Simulation summary

SOGGA gives the (110) surface of Pd4Ni5 (I4/mmm) (11.0 Å film) a calculated band gap of 0.00 eV.
SOGGA predicts that the point defect Ge<sub>As</sub> (site 1 of 3) in Al<sub>5</sub>As<sub>3</sub>Sb<sub>2</sub> (R3m, rhombohedral) (1-in-21 replacement) (remark: doubtful: it includes the strain energy of another functional's geometry) has a substitution energy of 1.11 eV.
DFT-HSE06 gives Ag substituting for Hg (site 3 of 3) in CdHg3ZnS5 (Cm) (1 in 9) a calculated widest gap near the Fermi level of 0.899 eV and a calculated gap between filled and empty levels of 0.000 eV.
DFT (LDA) gives the point defect B<sub>Si</sub> in O<sub>5</sub>SiZn<sub>2</sub> (Imm2, orthorhombic) (1-in-4 replacement) (remark: doubtful: it includes the strain energy of another functional's geometry) a substitution energy of 2.59 eV.
DFT-r2SCAN predicts that the (101) face of Ca<sub>9</sub>In<sub>4</sub> (I4/m, tetragonal) (t<sub>film</sub> = 4.9 Å) has a surface energy of 0.58 J/m2.
PET-MAD-S 1.6+D3(BJ) (machine-learned potential) predicts that InSe<sub>3</sub>Y (R3m, rhombohedral) has a shear modulus (Hill average) of 18.70 GPa, a Young's modulus (Hill average) of 47.58 GPa, an elastic constant C11 of 81.10 GPa, an elastic constant C12 of 24.72 GPa, an elastic constant C13 of 16.69 GPa and an elastic constant C33 of 47.74 GPa.
DFT-PBEsol predicts that a (110)-oriented film of AgIr<sub>2</sub>Mg<sub>3</sub> (roughly 11 angstroms thick, using the ordered phase's crystallographic axes, outermost silver atoms replaced by gold) has a density of states within about 0.2 eV of the Fermi level of 0.474 states/eV per atom.
HSE06+D3(BJ) gives AlGaTe<sub>2</sub> (Cm, monoclinic) a calculated band gap of 1.01 eV.